{"formula": "monoclinic V2ZrNa3Se6", "sg": "C2/m, No. 12", "xc": "r²SCAN", "minimum V–Se interatomic distance [Å]": 2.62, "minimum Zr–Se interatomic distance [Å]": 2.68, "minimum Na–Se interatomic distance [Å]": 2.93}
{"formula": "tetragonal Sn2Pd2La", "sg": "P4/nmm, No. 129", "xc": "r²SCAN", "unscreened Drude ħω_p [eV]": 4.70, "lowest of the three principal unscreened plasma energies [eV]": 3.80, "energy of the lowest plasmon mode [eV]": 12.29, "localized surface plasmon resonance quality factor −ε1/ε2 at 633 nm": 0.48, "solar absorptance of an opaque sample [%]": 42, "luminous transmittance of a 10 nm thick film [%]": 42}
{"formula": "La3Ag4Si4", "sg": "Immm", "xc": "r²SCAN", "formation energy from the elements [eV per atom]": -0.53}
{"formula": "tetragonal SnAl4Au3Y2", "sg": "P-4m2, No. 115", "xc": "r²SCAN", "DOS at EF [per eV per atom]": 0.30}
{"formula": "Y3PdPt2", "sg": "Cmmm", "xc": "r²SCAN", "C_abs/V of a small sphere in water (400–700 nm) [μm²/μm³]": 31, "C_abs/V of a small sphere in water (700–1350 nm) [μm²/μm³]": 8.1}
{"formula": "monoclinic MnCe2Tl3S6", "sg": "C2/m, No. 12", "xc": "r²SCAN+rVV10", "maximum integrated spin magnetization within an atomic sphere [μB]": 4.40}
{"formula": "triclinic C18H30F2O2P2", "sg": "P-1, No. 2", "xc": "HSE", "computed smallest valence-to-conduction band separation at the same k-point [eV]": 4.00, "computed fundamental gap including spin–orbit effects [eV]": 3.98}
{"formula": "C12H16Cl4CuN2", "sg": "C2/c", "xc": "HSE", "computed energy gap [eV]": 3.00}
{"formula": "trigonal InScCsCl6", "sg": "P312, No. 149", "xc": "r²SCAN+rVV10 shifted to the HSE06 gap", "refractive index at 589 nm (E ⊥ c)": 2.66, "n (E ∥ c, λ = 589 nm)": 1.78}
{"formula": "trigonal CdMgS2", "sg": "P3m1, No. 156", "xc": "r²SCAN", "formation energy from the elements [eV per atom]": -1.16}
{"formula": "Sr2CaPt2", "sg": "Immm", "xc": "r²SCAN", "Pt 5d electron count per atom (filled states)": 9.5, "band center ε_5d − EF of occupied Pt states [eV]": -2.85}
{"formula": "ZrPd6Pt5", "sg": "Immm", "xc": "r²SCAN", "computed fundamental gap including spin–orbit effects [eV]": 0.00}
{"formula": "monoclinic ZnNi4Mn", "sg": "C2/m, No. 12", "xc": "r²SCAN", "DOS at EF [per eV per atom]": 0.71}
{"formula": "trigonal Np2LaRb3O9", "sg": "P-3m1, No. 164", "xc": "r²SCAN", "electron effective mass in the ab plane [m0]": 4.5, "electron effective mass along c [m0]": 25}
{"formula": "monoclinic MnCaGe2O7", "sg": "C2, No. 5", "xc": "r²SCAN+U", "me* at 25° from [101] [m0]": 0.70, "electron effective mass along b [m0]": 1.4, "me* at 4° from [10−1] [m0]": 29}
{"formula": "K2CuCr2O8·2H2O", "sg": "P-1", "xc": "r²SCAN", "formation energy from the elements [eV per atom]": -1.59}
{"formula": "hexagonal BeHfSi", "sg": "P6_3/mmc, No. 194", "xc": "r²SCAN", "minimum Be–Si interatomic distance [Å]": 2.13, "minimum Hf–Be interatomic distance [Å]": 2.78}
{"formula": "Tl2VBrCl5", "sg": "Imm2", "xc": "r²SCAN+U+rVV10", "mean atomic volume [Å³/atom]": 25.8}
{"formula": "rhombohedral Al7Au3Y", "sg": "R-3c, No. 167", "xc": "r²SCAN", "DOS at EF [per eV per atom]": 0.18}
{"formula": "Cu3SnO4", "sg": "Cm", "xc": "r²SCAN", "size of the spin moment per copper atom with spin-orbit interaction included [μB]": 0.28, "net spin moment with SOC [μB per formula unit]": 1.00}
{"formula": "hexagonal Sn4Ga2Mn6Zr", "sg": "P6/mmm, No. 191", "xc": "r²SCAN", "EFG tensor eigenvalue Vzz for Zr [×10²¹ V/m²]": 0.90, "η of the EFG at Zr": 0.00, "Zr quadrupolar coupling constant CQ (absolute value) [MHz]": 3.84, "maximum zirconium nuclear quadrupole resonance (NQR) frequency [MHz]": 1.15, "EFG tensor eigenvalue Vzz for Mn [×10²¹ V/m²]": -3.18, "η of the EFG at Mn": 0.03}
{"formula": "monoclinic Cu3OF5", "sg": "Pc, No. 7", "xc": "r²SCAN", "maximum integrated spin magnetization within an atomic sphere [μB]": 0.98, "avg. spin splitting (VBM − 1 eV to VBM) [eV]": 0.029, "mean spin splitting ⟨ΔEs⟩ of the empty bands (lowest 1 eV) [eV]": 0.048, "energy of the most stable non-altermagnetic spin configuration with respect to the most stable altermagnetic one [meV per magnetic atom]": 7.0}
{"formula": "tetragonal Sn3La4Sr2O2", "sg": "I4/mmm, No. 139", "xc": "r²SCAN", "DOS at EF [per eV per atom]": 0.20}
{"formula": "tetragonal Ga4IrSc5", "sg": "P4/mmm, No. 123", "xc": "r²SCAN", "imaginary part of the interband dielectric function at 0.5 eV": 30, "imaginary part of the interband dielectric function at 0.75 eV": 23, "imaginary part of the interband dielectric function at 1 eV": 25, "imaginary part of the interband dielectric function at 1.25 eV": 37, "imaginary part of the interband dielectric function at 1.5 eV": 39, "imaginary part of the interband dielectric function at 2 eV": 25}
{"formula": "lithiomarsturite (LiCa2Mn2Si5O15H)", "xc": "r²SCAN+U", "net magnetization [Bohr magnetons per atom]": 0.00}
{"formula": "triclinic Cu5Pt4Co", "sg": "P-1, No. 2", "xc": "r²SCAN", "μ_0M_s [T]": 0.25, "spin polarization ratio at the Fermi level [%]": -29}
{"formula": "tetragonal AuNaC2", "sg": "P4/mmm, No. 123", "xc": "r²SCAN", "K/G": 2.06, "longitudinal elastic wave velocity (vl) [km s⁻¹]": 3.92, "speed of sound (transverse waves) [km s⁻¹]": 2.12, "vm [km s⁻¹]": 2.37, "TD [K]": 269, "κ_min [W m-1 K-1]": 0.66}
{"formula": "alpha-potassium tetrabromozincate", "xc": "r²SCAN+rVV10", "K 3p electron count per atom (filled states)": 6.0, "barycentre of the filled part of the K 3p band referenced to the valence band edge Ev [eV]": -12.04, "Zn 3d electron count per atom (filled states)": 10, "barycentre of the filled part of the Zn 3d band referenced to the valence band edge Ev [eV]": -5.38, "Br 4p electron count per atom (filled states)": 5.7, "barycentre of the filled part of the Br 4p band referenced to the valence band edge Ev [eV]": -1.22}
{"formula": "tetragonal VTaTiO6", "sg": "P4_2nm, No. 102", "xc": "r²SCAN+U", "mean V spin magnetic moment including the spin polarization it induces [μB]": 2}
{"formula": "Cs2CaCu2Cl6", "sg": "C2/m", "xc": "HSE", "computed smallest valence-to-conduction band separation at the same k-point [eV]": 4.40, "computed fundamental gap including spin–orbit effects [eV]": 4.27}
{"formula": "orthorhombic VLa3PbO8", "sg": "Cmcm, No. 63", "xc": "r²SCAN", "energy offset between the first and second valence bands [eV]": 0.00}
{"formula": "tetragonal PtIr5La8", "sg": "I-4, No. 82", "xc": "r²SCAN", "minimum La–Ir interatomic distance [Å]": 2.84, "minimum La–Pt interatomic distance [Å]": 2.94}